Calculated properties

Compound & Case & Theory & Remark & ²⁹Si isotropic hf coupling (A$_{xx}$ + A$_{yy}$ + A$_{zz}$)/3 [MHz] & Anisotropic part b of the silicon-29 hyperfine interaction (where A∥ = a + 2b) [MHz] \\
\hline
silicon (Si) & substitutional Au atom paired with the Mn interstitial, charge -1, spin 5/2, about C3v symmetry, nucleus: Si with 4 Si at 2.32 to 2.36 Å, 4.82 Å from the atom with the most spin, mean of 3 alike & DD-PBE0 on HSE06 geometries & sensitive to the k-mesh; the isotropic part lacks core polarization & -11.6 & -1.21 \\
4H-silicon carbide & F dopant on a C site paired with a P dopant on a C site, 4H polytype, charge +1, spin 1/2, on the quasi-cubic site of C and the quasi-cubic site of C, about C1 symmetry, nucleus: Si with 2 C at 1.86 to 1.89 Å, 1 P at 2.24 Å and 1 Si at 2.48 Å, 3.19 Å from the atom with the most spin & DD-PBE0 on HSE06 geometries & rough, as it's sensitive to the k-mesh; the isotropic part lacks core polarization & -4.74 & -6.36 \\
β-silicon nitride & Tc dopant on a Si site, charge -2, spin 1/2, about C1 symmetry, nucleus: Si with 4 N at 1.65 to 1.78 Å, 2.6 Å from the atom with the most spin & DD-PBE0 on HSE06 geometries & the isotropic part lacks core polarization & -6.00 & -1.17 \\